At the DD-PBE0 on HSE06 geometries level, Cu on Zn's site next to F on O's site in wurtzite ZnO (P63mc) (charge +1, spin 1/2, about Cs symmetry, nucleus: Zn with 4 O at 1.96 to 2.00 Å, 3.1 Å from the atom with the most spin, mean of 2 alike) (remark: the isotropic part lacks core polarization) shows a ⁶⁷Zn isotropic hyperfine interaction A_iso of -1.77 MHz and an axial hyperfine parameter b(⁶⁷Zn) (where A∥ = a + 2b) of -0.22 MHz.
According to PBEsol on HSE06 geometries, a zinc antisite on the gallium site (Zn_Ga) in IGZO (InGaZnO₄) (P2/m, No. 10) (Ga and Zn ordered in rows, charge +1, spin 1, about Cs symmetry, nucleus: Zn with 4 O at 1.94 to 1.99 Å, 2.47 Å from the atom with the most spin, mean of 2 alike) (remark: the isotropic part lacks core polarization) has a ⁶⁷Zn isotropic hyperfine interaction A_iso of -7.67 MHz and an axial hyperfine parameter b(⁶⁷Zn) (where A∥ = a + 2b) of 2.41 MHz.